- PdAuIn in R-3m, no. 166, (11-20) slab, film 8.8 angstroms in thickness: DFT-PBEsol γ_surf 0.9 J m-2
- V2PtSi2 in P4/mbm, no. 127: DFT-PBEsol enthalpy of formation -0.6 eV per atom
- ordered GaTe0.5Se0.5 in P3m1, no. 156, free-standing 2D crystal, 1L: rev-vdW-DF2 (remark: doubtful) conduction band minimum below the vacuum level 4.1 eV
- Ca2Ag3In2 in C2/m, no. 12, (100) slab, film 10.2 angstroms in thickness: PET-OMAD-S (machine-learned potential) γ_surf 0.6 J m-2
- Ba5SnS6 in C2/m, no. 12: DFT-HSE06 calculated largest energy gap near the Fermi level 2.587 eV, calculated HOMO-LUMO gap 2.587 eV
- TiIrAl2, (100)-oriented film, approximately 8 Å thick, with Pt on the outermost Al sites: DFT-HSE06 work function 4.6 eV
- ScGe in C2/c, no. 15, aluminum substitutional on germanium, 1/14 substitution: DFT-r2SCAN unit cell dimension a 4.029 Å, unit-cell parameter b 10.10 Å, unit-cell parameter c 3.770 Å, avg. dopant–NN distance (9 neighbors) 2.814 Å, atomic volume change ΔΩ/Ω_0 0.662 %
- LaRhSn2 in C2/m, no. 12, strontium substitutional on lanthanum (14-fold site), 1/8 substitution: DFT-PBEsol energy of substitution 0.6 eV
- Co3Ni5Ge8 in Pm, no. 6, indium substitutional on germanium (site 2 of 8), 1/16 substitution: HSE12 mean density of states in a window of roughly ±0.4 eV centred on E_F 0.168 states/eV per atom
- CaAg2SnS4 in I-42m, no. 121, (100) slab, film 6.1 angstroms in thickness: DFT-r2SCAN calculated energy gap 1.9 eV
- ZnGa3Al12 in P4/mmm, no. 123: DFT-HSE06 mean density of states in a window of roughly ±0.4 eV centred on E_F 0.318 states/eV per atom
- Ga3AlN3As in Cm, In substituting for Al (site 1 of 2), 1 in 4: DFT-HSE06 mean density of states in a window of roughly ±0.4 eV centred on E_F 0.023 states/eV per atom
- Ti2AlN in P63/mmc: DFT-r2SCAN mean density of states in a window of roughly ±0.4 eV centred on E_F 0.424 states/eV per atom
- MgNi2AsO6 in R3: DFT-HSE06 maximum local spin moment 1.609 Bohr magnetons
- Sr2SbBr in I41/amd, no. 141: DFT-PBEsol mean atomic volume 35 Å³ per atom
- LaTaN2O in Pmc21, no. 26, carbon substitutional on nitrogen (4-fold site), 1/16 substitution: HSEsol calculated HOMO-LUMO gap 0.926 eV, total spin moment per cell 1 Bohr magnetons, maximum local spin moment 0.465 Bohr magnetons
- Hf6PtAl2 in P-62m, no. 189, neutral vacant hafnium site (12-fold site), 27-atom host supercell: DFT-r2SCAN mean density of states in a window of roughly ±0.4 eV centred on E_F 0.811 states/eV per atom
- IrGa4Al in I4/mcm, Sn substituting for Ga, 1 in 16: DFT-r2SCAN (remark: doubtful) mean density of states in a window of roughly ±0.4 eV centred on E_F 0.319 states/eV per atom
- Ni2Cu in C2/c, no. 15, (010) slab, film 8.6 angstroms in thickness: DFT-r2SCAN (remark: doubtful) work function 4.8 eV
- Sc2CrH6 in Fm-3m, no. 225, neutral lithium interstitial, pure-element reservoirs, 36-atom supercell: DFT-PBEsol defect formation enthalpy ΔH_f 0.6 eV
- ScCo2In in P4/mmm, neutral In-on-Sc antisite, 32-atom cell, from the pure elements: DFT-HSE06 (remark: doubtful: it includes the strain energy of another functional's geometry) defect formation enthalpy ΔH_f 1.3 eV
- TaPtSe2Te2 in P-3m1, P substituting for Se, 1 in 8: MACE-MPA-0 (machine-learned potential) (remark: doubtful: it includes the strain energy of another functional's geometry) energy of substitution 0.5 eV
- Ba2MgSn6 in P-3m1, no. 164, (10-10) slab, film 6.0 angstroms in thickness: r2SCAN+rVV10+SOC (remark: doubtful: it includes the strain energy of another functional's geometry) γ_surf 0.5 J m-2
- ordered K1.5Na1.5Bi in P3m1, no. 156, (11-20) slab, film 14.1 angstroms in thickness: DFT-r2SCAN calculated smallest direct gap 0.316 eV